Simulation summary

Sr₂RhCuO₆, (100) surface slab, thickness ≈ 10 Å, C substituted for the outermost O / DFT-LDA (remark: doubtful) / net spin moment: 0.1 μB per atom